DFT results

crystal; space group; case; method; remark; result
non-crystalline GeSe2; -; reaction Ge-Se + H2S → Ge-SH + H-Se of one molecule with one Ge-Se bond, single reaction site picked for a low TS: breaking bond 2.4 Å, first shell of attacked Ge 4 Se, first shell of leaving Se 2 Ge, angle at leaving atom 81°; transition-state theory on r2SCAN+rVV10; "not checked against measurements; a learned potential made the glass; no tunnelling or back reaction"; "log₁₀ A (pre-exponential factor A in s⁻¹, with zero-point correction, 25 °C) 12.9; log10 rate coefficient (s⁻¹, molecule already at the bond, 400 °C) 4.4; decadic logarithm of the rate in s⁻¹, normalised per bond, with the dissolved molecules in equilibrium with 1 bar of gas at 400 °C 0.4; log₁₀ A (pre-exponential factor A in s⁻¹, with zero-point correction, 400 °C) 12.3; log10 rate coefficient (s⁻¹, molecule already at the bond, 900 °C) 7.6; decadic logarithm of the rate in s⁻¹, normalised per bond, with the dissolved molecules in equilibrium with 1 bar of gas at 900 °C 2.6"
Ti-doped polar orthorhombic ZrO2 (Pca2₁) with Ti on 12.5% of cation sites; -; (001) film, 0% biaxial strain, Zr28Ti4O64 SQS cell, homogeneous polarization switching with polar and spacer layers interchanged; HSE06 on r2SCAN+rVV10 geometries; not checked against measurements; energy barrier for polarization reversal 24.4 meV per formula unit
β-Si3N4; P63/m; O_i-O_N, at the N site with 3 Si neighbors (average distance 1.74 Å), spin moment 1 μB in the -2 charge state and 0 μB in the -3 charge state; r²SCAN; "one charge is never the lowest (negative U); one vibration describes it poorly; such barriers missed their lab check, and real ones can be far lower"; "height of the crossing point above the initial-state minimum in the configuration coordinate diagram, electron capture at q = -2 0.38 eV; Marcus activation energy for electron capture by the defect in charge state -2 0.10 eV; Marcus barrier for valence-band hole capture by the -3 charge state 0.85 eV"
hydroxylated monoclinic ZrO2(-111), with 4.5 bridging OH per nm²; -; "S atom (in OS; bonded to O, and to 2 O of the surface) of reacted SOCl2 (split into OS (on O and Zr), HCl (with H from the slab, on Zr) and Cl (on Zr)), coverage 0.75 per nm²"; PBEsol ΔSCF on r2SCAN+rVV10 geometries; "not checked against measurements; other products may be lower"; shift in sulfur 2p3/2 binding energy from that of sulfur bonded to O and 2 Cl in SOCl2 vapour -2.25 eV
Si(100)-(2×1):H,NH2 with one of each on every dimer and all NH2 along the same edge of the row; -; "surface Si atom (bonded to H and 2 Si, and to O of the adsorbate; 1.6 Å below the adsorbate-free surface's top heavy atom) beside reacted N2O (split into N2 (with no bond to the surface) and O (on Si)), at a coverage of 0.85/nm²"; PBEsol ΔSCF on r2SCAN+rVV10 geometries; other products may be lower; "Si 2p3/2 core-level binding energy (CLBE, from the surface's pre-adsorption vacuum level, aligned to one measured peak) 104.52 eV; Si 2p3/2 core-level shift with respect to the substrate line 1.13 eV"
reaction CN* → C* + N* on Al/Cu-terminated θ-CuAl2(101); -; -; r2SCAN+rVV10//rev-vdW-DF2; "not checked against measurements; the surface itself rearranges"; reaction energy with each species adsorbed separately -0.46 eV
α-Al2O3(0001) slab with a fluorinated surface holding 10.2 F per nm²; -; reaction Al(en)* + 3 F* → Al vacancy + AlF3(en)(g) (en = ethylenediamine) at a top Al atom (originally bonded to 3 F and 3 O), surface: rebuilt, cell area: 1.37 nm²; rev-vdW-DF2//r2SCAN+rVV10; "not checked against measurements; a state may be metastable; the surface has many rebuilt forms, and lower ones may exist"; ΔE_des of the etch product 5.24 eV
freestanding (001)-oriented tetragonal HfO2 (P42/nmc) thin film with a thickness of 6 cation layers; -; planes indexed using lattice constants 3.6, 3.6, 5.2 Å, after adsorption of 2 H2O on each face of the 25 Å² cell; r2SCAN+rVV10; "not checked against measurements; the film left that phase as it relaxed, and what it became depends on the search"; "average bond length d_avg between surface H2O and its 1 coordinating cation 2.33 Å; mean QTAIM charge of surface H2O with 1 nearest-neighbour cation 0.02 e"
clean InAs(001)-(2×4)β2; -; "reaction H2O(g) → OH* + H* (dissociative adsorption; OH goes to the In atom and H to the As atom) at a threefold atom at the trench's edge and the dimer atom that it bears (bare In and bare As), 2.96 nm² supercell"; transition-state theory on RPBE//r2SCAN+rVV10; r2SCAN+rVV10 missed its lab check on barriers; "log₁₀ of the rate of crossing the barrier from the gas, per free site, in s⁻¹, at p = 1 Torr and T = 400 °C -4.2; log₁₀ of the rate of crossing the barrier from the gas, per free site, in s⁻¹, at p = 1 Torr and T = 550 °C -2.9; log₁₀ of the rate of crossing the barrier from the gas, per free site, in s⁻¹, at p = 1 Torr and T = 700 °C -2.0; log₁₀ of the first-order rate constant for reaction from the adsorbed state, in s⁻¹, at 400 °C 4.2"
Ru2Al3; I4/mmm; vacancy-assisted osmium migration, Al sublattice, paired with V_Al, rich limits at the elemental references or the onset of spontaneous vacancy formation, other compounds not considered; r²SCAN; "this method missed its lab check; an upper bound; diffusion in real samples may be far faster"; "Ru-rich activation energy for diffusion via equilibrium vacancies 2.68 eV; Al-rich activation energy for diffusion via equilibrium vacancies 3.96 eV"
amorphous Ga-Zn oxide (Ga:Zn = 1:1); -; "O atom (bonded to 1 Ga and 3 Zn; 3.86 Å from the defect) at an O vacancy holding one H (charge -1; as H on metal; the missing O was bonded to 2 Ga and 2 Zn; nearest metals Ga at 1.1 Å, Ga at 1.7 Å, Zn at 2.3 Å, Zn at 2.4 Å and Zn at 3.5 Å)"; r²SCAN; "such values missed their lab check; a learned potential made the glass; metals trap two of the electrons"; "nuclear quadrupole coupling constant C_Q of ¹⁷O 4.32 MHz; η (EFG) 0.46"
Co; P63/mmc; sheared along [1-100] on (0001), cell otherwise free to relax; PBEsol; -; lowest vibrational frequency of a small supercell strained 8.8% in shear (rigid translations removed, imaginary shown as negative) 1.66 THz